DFT results

At the PBE0 level, HfTiSi$_{2}$O$_{8}$ (P1) (remark: doubtful: it includes the strain energy of another functional's geometry) shows an alloy formation enthalpy from the C2 parent compounds TiSiO$_{4}$ and HfSiO$_{4}$ of -3.744 meV/atom.